Calculated properties

amorphous form of InGaZnO₄, O atom (of a hydroxyl; neighbours Zn at 1.98 Å (which has 4 O), In at 2.32 Å (6 O), In at 2.37 Å (7 O); H at 0.990 Å; 0.99 Å from the defect) at interstitial H (charge -1; as a hydroxyl; nearest metals In at 2.6 Å, Zn at 2.6 Å, Ga at 2.7 Å, In at 2.7 Å and In at 2.7 Å) | r2SCAN (remark: such values missed their lab check; a learned potential made the glass; metals trap two of the electrons, and in HSE06 such forms are almost never as stable as charge +1) | quadrupole coupling C_Q of ¹⁷O: -4.65 MHz | field-gradient asymmetry η: 0.69